First-principles data

Calculations on magnesium cadmium telluride (Mg₂Cd₃Te₅) (space group No. 166) with DFT (PBEsol) yield an atomic volume of 26.6 Å3/atom.